DFT results

Formula, Space group, System, Functional, Remark, Result, lab value
LaRhF₆, "R3̄, rhombohedral", -, PBEsol, -, one-third of the trace of the high-frequency dielectric tensor 2.787; zero-frequency electronic refractive index (directional average) 1.669, -
PbTiF6, Fm-3m, "+3% uniaxial strain along [001], other dimensions held", r2SCAN, -, one-third of the trace of the high-frequency dielectric tensor 2.346; zero-frequency electronic refractive index (directional average) 1.532; double refraction (ne − no) -0.004, -
Ba₄MgS₅, "R3̄m, rhombohedral", lattice fixed to that of Ba₄MgSe₅, r²SCAN+D3(BJ), -, one-third of the trace of the high-frequency dielectric tensor 4.500; zero-frequency electronic refractive index (directional average) 2.121; double refraction (ne − no) -0.002, -
CaMgTl₂Cl₆, "R3̄, rhombohedral", -, GAM, -, one-third of the trace of the high-frequency dielectric tensor 3.229; zero-frequency electronic refractive index (directional average) 1.797; double refraction (ne − no) -0.018, -
Ba₄CaSe₅, "I4/mmm, tetragonal", lattice fixed to that of Ba₄CaTe₅, r²SCAN+D4, -, one-third of the trace of the high-frequency dielectric tensor 4.500; zero-frequency electronic refractive index (directional average) 2.121; double refraction (ne − no) -0.004, -
Rb₂SrPb₂Se₄, "C2/m, monoclinic", -, r2SCAN, -, one-third of the trace of the high-frequency dielectric tensor 5.510; zero-frequency electronic refractive index (directional average) 2.347, -
Y₂Se₂S, "P1̄, triclinic", -, PBEsol, -, one-third of the trace of the high-frequency dielectric tensor 7.192; zero-frequency electronic refractive index (directional average) 2.682, -
Cs₂KRbTe₂, "P4̄m2, tetragonal", -, r²SCAN+D3(BJ)-ATM, -, one-third of the trace of the high-frequency dielectric tensor 3.284; zero-frequency electronic refractive index (directional average) 1.812; double refraction (ne − no) 0.000, -
tetragonal YOF, -, +1.5% shear deformation between [110] and [001], HLE16, -, one-third of the trace of the high-frequency dielectric tensor 3.009; zero-frequency electronic refractive index (directional average) 1.734, "unstrained YOF (tetragonal, P4/nmm): refractive index 1.728 (at 589 nm, middle principal value)"
CsRbHgGeSe₄, "I4̄, tetragonal", -, r²SCAN+D3(BJ), -, one-third of the trace of the high-frequency dielectric tensor 5.677; zero-frequency electronic refractive index (directional average) 2.383, -
KNaAsH, "P3m1, trigonal", -, AK13, -, one-third of the trace of the high-frequency dielectric tensor 3.332; zero-frequency electronic refractive index (directional average) 1.825, -
Cs₃K₃Br₂ClI₃, "Cm, monoclinic", -, r2SCAN, -, one-third of the trace of the high-frequency dielectric tensor 2.580; zero-frequency electronic refractive index (directional average) 1.606, -
Na3Ba2CaP2Sb, Amm2, -, r²SCAN+D4, -, one-third of the trace of the high-frequency dielectric tensor 7.705; zero-frequency electronic refractive index (directional average) 2.776, -
SrScAgSe₃, "Cmcm, orthorhombic", -, r²SCAN+D3(BJ), -, one-third of the trace of the high-frequency dielectric tensor 7.555; zero-frequency electronic refractive index (directional average) 2.749, -
Ba3SrTa2O9, P63/m, -, PBEsol, -, one-third of the trace of the high-frequency dielectric tensor 4.018; zero-frequency electronic refractive index (directional average) 2.004; double refraction (ne − no) -0.107, -
BeZnTe2, Pmc21, -, PBEsol+D3(BJ), -, one-third of the trace of the high-frequency dielectric tensor 8.124; zero-frequency electronic refractive index (directional average) 2.850, -
beta-Al₂TiO₅, "Cmcm, orthorhombic", -, r²SCAN+D3(BJ)-ATM, -, one-third of the trace of the high-frequency dielectric tensor 3.851; zero-frequency electronic refractive index (directional average) 1.962, "refractive index 1.98 (orthorhombic, at 589 nm, least principal value)"
Cs₂TlInBr₄, "P2/m, monoclinic", -, PBEsol, -, one-third of the trace of the high-frequency dielectric tensor 3.688; zero-frequency electronic refractive index (directional average) 1.920, -
LiSrSb, "P4/nmm, tetragonal", -, PBEsol, doubtful, "one-third of the trace of the high-frequency dielectric tensor 11.62; κl,avg (300 K) 5.913 W m⁻¹ K⁻¹; lattice thermal conductivity perpendicular to the c axis at room temperature 6.544 W m⁻¹ K⁻¹; lattice thermal conductivity κL along c at room temperature 4.652 W m⁻¹ K⁻¹; average κL at room temperature (isotopically pure) 6.082 W m⁻¹ K⁻¹; zero-frequency electronic refractive index (directional average) 3.408", -
CsRb₂InBr₄, "P2/m, monoclinic", "+3.6% [010] uniaxial strain, lateral dimensions fixed", PBEsol, -, one-third of the trace of the high-frequency dielectric tensor 3.095; zero-frequency electronic refractive index (directional average) 1.759, -
Mg₂Zn₂SeTe₃, "Cm, monoclinic", -, SOGGA, doubtful, one-third of the trace of the high-frequency dielectric tensor 7.011; zero-frequency electronic refractive index (directional average) 2.648, -
Li₂AlGaI₈, "C2, monoclinic", -, PBEsol, doubtful: it relaxed to a cell whose proportions differ from the given one's by over 8%, one-third of the trace of the high-frequency dielectric tensor 3.798; zero-frequency electronic refractive index (directional average) 1.949, -
RbKNaTiOF₅, "Imm2, orthorhombic", -, r2SCAN, -, one-third of the trace of the high-frequency dielectric tensor 2.268; zero-frequency electronic refractive index (directional average) 1.506, -
Li₂ZnScInSe₄S, "Cm, monoclinic", -, r²SCAN+D3(BJ), -, one-third of the trace of the high-frequency dielectric tensor 5.254; zero-frequency electronic refractive index (directional average) 2.292, -